Calculated properties

monoclinic Fe4Rh in C2/m | DFT (r2SCAN) | Fe-3d N(E_F) per eV per Fe atom 0.36 | Rh-4d N(E_F) per eV per Rh atom 0.26
CoSi2 in Cmce | DFT (r2SCAN) | L* value 66 | CIELAB a* 3 | colour coordinate b* -2 | CIELAB chroma C* 3
α-gallium germanium telluride | r2SCAN+rVV10 | basal-plane hole effective mass 0.75 mₑ | effective mass of holes in the c direction 0.094 mₑ
orthorhombic Pb2CoPaS5 in Cmc2_1 | DFT (r2SCAN) | volume 23.8 Å³ per atom
Na3AgBr4 in Pm-3m | r2SCAN+rVV10 | m*_DOS (electrons) 0.29 mₑ | electron effective density of states (Nc) at 300 K 3.8e+18 cm^-3 | energy difference between the first and second conduction bands 2.32 eV | hole effective mass m_h* 0.69 mₑ | hole DOS effective mass 4.2 mₑ | effective valence band density of states (300 K) 2.2e+20 cm^-3
Cu2IrS4 in Imma | DFT (r2SCAN) | average Bader volume of Cu 11.9 Å³ | average Bader volume of Ir 14.9 Å³ | average Bader volume of S 19.8 Å³
tetragonal Nb7Au in P4/mmm | DFT (r2SCAN) | unscreened intraband plasma energy 5.34 eV | minimum unscreened plasma energy over polarizations 5.26 eV | lowest plasmon energy 11.45 eV | −ε′/ε″ (633 nm) 0.34 | solar energy absorption of an opaque layer 32 % | visible transmittance T_vis at a film thickness of 10 nm 17 %
hexagonal Mg3RhAg2In3 in P-62m | DFT (r2SCAN) | Rh 4d PDOS per atom integrated over occupied states 8.6 | DOS-weighted average of E − E_F over occupied Rh 4d states -2.28 eV | Ag 4d PDOS per atom integrated over occupied states 9.8 | DOS-weighted average of E − E_F over occupied Ag 4d states -5.44 eV | In 5s PDOS per atom integrated over occupied states 1.4 | DOS-weighted average of E − E_F over occupied In 5s states -5.89 eV
SrLaIr4 in F-43m | DFT (r2SCAN) | theoretical electronic band gap 0.00 eV
orthorhombic TiPdSb in Pnma | DFT (r2SCAN) | Ti 3d PDOS per atom integrated over occupied states 2.9 | DOS-weighted average of E − E_F over occupied Ti 3d states -1.81 eV | Pd 4d PDOS per atom integrated over occupied states 9.4 | DOS-weighted average of E − E_F over occupied Pd 4d states -3.91 eV | Sb 5s PDOS per atom integrated over occupied states 1.5 | DOS-weighted average of E − E_F over occupied Sb 5s states -10.82 eV
CuVO3F in P-1 | r2SCAN+U | ⟨μ_spin(Cu)⟩ including induced moments 1 μB
monoclinic La2NiInO6 in P2_1/c | r2SCAN+U | effective valence band density of states (300 K) 2.5e+19 cm^-3 | ΔE to next VB (same spin) 0.61 eV | energy offset to the valence-band maximum of the other spin channel 0.72 eV
C26H24Br2CoN4O8 in P-1 | hybrid DFT (HSE06) | theoretical electronic band gap 3.43 eV
Nb6Cu7 in R-3m | DFT (r2SCAN) | ρλ along the worst axis 16.5 ×10⁻¹⁶ Ω m² | transport spin polarisation -2 %
monoclinic Y2FeC2 in C2/m | DFT (r2SCAN) | nearest-neighbour bond length d(Fe–C) 1.90 Å | nearest-neighbour bond length d(Y–C) 2.37 Å
Zr7Bi in Fm-3m | DFT (r2SCAN) | electronic density of states N(E_F) with SO coupling 1.28 per eV per atom